Computed values

r²SCAN run on rhombohedral In1 Mg3 Sc1 (R3m) finished: permittivity at 633 nm (ε1) = -8.9, permittivity at 633 nm (ε2) = 23
r²SCAN run on TaNb4W4 (I4/mmm) finished: width of hyperbolic range = 0.00 eV, mean interband ε2 from 800 to 2500 nm = 39
r²SCAN run on tetragonal Al4 Pt3 Ru1 Y2 (P-4m2) (remark: metallic, and in good metals electrons carry most of the heat) finished: bulk over shear modulus = 3.38, longitudinal sound speed = 4.65 km/s, transverse sound speed = 2.14 km/s, mean sound speed = 2.41 km/s, Debye temperature = 273 K, minimum lattice thermal conductivity = 0.72 W/(m K)
r²SCAN + spin-orbit coupling run on rhombohedral Bi1 Sb1 Te3 (R3m) finished: r2SCAN gap with the coupling = 0.00 eV
r²SCAN run on monoclinic F7 K2 Li2 Sr1 (C2/m) finished: volume = 13.1 Å³ per atom
r²SCAN run on BaSeF6 (R-3m) finished: electron mass (in the ab plane) = 2.4 m_e, electron mass (along c) = 1.2 m_e
r²SCAN+rVV10 run on rhombohedral Ag3 Br8 Ce1 (R-3m) finished: plasma frequency = 0.86 eV, rms Fermi velocity = 1.05 ×10⁵ m/s, resistivity times mean free path = 81.3 ×10⁻¹⁶ Ω m², lowest plasma frequency = 0.75 eV, highest plasma frequency = 0.91 eV, resistivity times mean free path along best axis = 70.1 ×10⁻¹⁶ Ω m²
r²SCAN run on Rh4Zn2AlSn (P4/mmm) finished: bulk modulus = 200 GPa
r²SCAN run on orthorhombic Ag2 La1 Mg4 (Cmmm) finished: field gradient Vzz (La) = 5.05 ×10²¹ V/m², field gradient's asymmetry (La) = 0.13, quadrupole coupling size (La) = 25.1 MHz, highest NQR line (La) = 5.38 MHz, field gradient Vzz (Ag) = -3.73 ×10²¹ V/m², field gradient's asymmetry (Ag) = 0.11
r²SCAN + spin-orbit coupling run on orthorhombic Ca2 N1 O3 P1 (Pnma) finished: valence spin splitting = 0.00 meV, valence spin splitting coefficient α = 0.00 eV Å, conduction spin splitting = 0.00 meV, conduction spin splitting coefficient α = 0.00 eV Å
r²SCAN+rVV10 run on rhombohedral Cd1 Cs2 Rb2 Sb2 (R-3m) finished: mean Bader charge (Cs) = 0.69 e, mean Bader charge (Rb) = 0.74 e, mean Bader charge (Cd) = -0.19 e, mean Bader charge (Sb) = -1.34 e
r²SCAN run on monoclinic Cu5 In1 Pt6 (P2/m) finished: interband ε2 (0.5 eV) = 53, interband ε2 (0.75 eV) = 37, interband ε2 (1 eV) = 30, interband ε2 (1.25 eV) = 26, interband ε2 (1.5 eV) = 21, interband ε2 (2 eV) = 15
r²SCAN run on HfCrGa5 (P4/mmm) finished: electrons per atom (filled shells, Hf 5d) = 3.3, band centre from the Fermi level (filled shells, Hf 5d) = -3.11 eV, electrons per atom (filled shells, Cr 3d) = 5.3, band centre from the Fermi level (filled shells, Cr 3d) = -2.09 eV, electrons per atom (filled shells, Ga 4s) = 1.0, band centre from the Fermi level (filled shells, Ga 4s) = -6.82 eV
r²SCAN run on tetragonal Ag4 Au1 Ga4 (I4/mmm) finished: resistivity times mean free path along worst axis = 13.4 ×10⁻¹⁶ Ω m²
r²SCAN run on K4ThMo4O16 (I41/a) finished: electron density of states mass = 2.5 m_e, effective density of conduction states at 300 K = 1e+20 per cm³, distance to the next conduction band = 0.09 eV, hole mass = 25 m_e, hole density of states mass = 19 m_e, effective density of valence states at 300 K = 2e+21 per cm³
r²SCAN run on tetragonal Ag2 In1 Mg1 (P4/mmm) finished: mean Bader charge (Mg) = 1.58 e, mean Bader charge (Ag) = -0.85 e, mean Bader charge (In) = 0.12 e
r²SCAN run on WRh2Zn2 (Cmmm) finished: quadrupole coupling size (Zn) = 4.85 MHz, highest NQR line (Zn) = 1.46 MHz
r²SCAN+rVV10 run on CdIn4As4Se (R3m) finished: band centre from the valence band top (filled shells, As 4s) = -10.63 eV, electrons per atom (filled shells, As 4p) = 3.8, band centre from the valence band top (filled shells, As 4p) = -2.52 eV, electrons per atom (filled shells, Se 4p) = 5.0, band centre from the valence band top (filled shells, Se 4p) = -2.90 eV
r²SCAN+rVV10 run on orthorhombic Gd1 Mg1 Rb1 Te3 (Cmcm) finished: electron mass (along c) = 14 m_e, electron mass (along a) = 24 m_e
r²SCAN run on orthorhombic Ca1 Ni2 Sc1 Si4 (Amm2) finished: states at the Fermi level = 0.33 per eV per atom
r²SCAN+rVV10 run on tetragonal As1 Eu2 O1 Sb1 Sr2 (I4mm) finished: mean Bader charge (Sr) = 1.42 e, mean Bader charge (Eu) = 1.31 e, mean Bader charge (Sb) = -2.00 e, mean Bader charge (As) = -1.99 e, mean Bader charge (O) = -1.47 e
r²SCAN run on monoclinic Al1 Ga1 La2 O6 (C2/m) finished: electron density of states mass = 0.73 m_e, effective density of conduction states at 300 K = 1.6e+19 per cm³, distance to the next conduction band = 0.46 eV, hole mass = 1.7 m_e, hole density of states mass = 4.0 m_e, effective density of valence states at 300 K = 2e+20 per cm³
r²SCAN+rVV10 run on monoclinic Au1 Se4 Sn2 (Cc) finished: mean Bader basin volume (Au) = 25.1 Å³, mean Bader basin volume (Sn) = 18.9 Å³, mean Bader basin volume (Se) = 29.0 Å³
r²SCAN shifted to the HSE06 gap run on monoclinic Ba4 Cd1 O12 Ru3 (C2/m) finished: refractive index at 589 nm (along b) = 2.45, refractive index at 589 nm (at 3° from a) = 2.45, refractive index at 589 nm (nearly perpendicular to the ab plane) = 3.72
r²SCAN+U shifted to the HSE06 gap run on rhombohedral Co1 Ge1 In2 O6 (R3) finished: refractive index at 589 nm (across c) = 2.08, refractive index at 589 nm (along c) = 2.02
r²SCAN+rVV10 run on triclinic Br5 Hg2 Li1 (P1) finished: field gradient Vzz (Li) = -0.031 ×10²¹ V/m², field gradient's asymmetry (Li) = 0.93, quadrupole coupling size (Li) = 0.030 MHz, highest NQR line (Li) = 0.017 MHz
r²SCAN run on half-Heusler HfPtGe finished: electrons per atom (filled shells, Hf 5d) = 2.9, band centre from the valence band top (filled shells, Hf 5d) = -2.74 eV, electrons per atom (filled shells, Pt 5d) = 8.8, band centre from the valence band top (filled shells, Pt 5d) = -4.27 eV, electrons per atom (filled shells, Ge 4s) = 1.4, band centre from the valence band top (filled shells, Ge 4s) = -8.84 eV
r²SCAN run on tetragonal Bi2 Cu1 Pt7 Sb2 (I4/mmm) finished: interband ε2 (0.5 eV) = 118, interband ε2 (0.75 eV) = 64, interband ε2 (1 eV) = 41, interband ε2 (1.25 eV) = 40, interband ε2 (1.5 eV) = 29, interband ε2 (2 eV) = 19
r²SCAN run on tetragonal Mn2 Ta1 Ti1 (P4/mmm) finished: states at the Fermi level = 0.52 per eV per atom
r²SCAN run on Ba2YO3F (P4/nmm) finished: mean Bader charge (Ba) = 1.55 e, mean Bader charge (Y) = 2.16 e, mean Bader charge (O) = -1.46 e, mean Bader charge (F) = -0.88 e
r²SCAN run on Hf5Ru4Au (P4/mmm) finished: interband ε2 (3 eV) = 14, interband ε2 (5 eV) = 13
r²SCAN run on tetragonal Cr1 Ga1 Pd14 (P4/mmm) finished: nearest neighbours (Cr–Pd) = 2.72 Å, nearest neighbours (Pd–Ga) = 2.72 Å, nearest neighbours (Pd–Pd) = 2.72 Å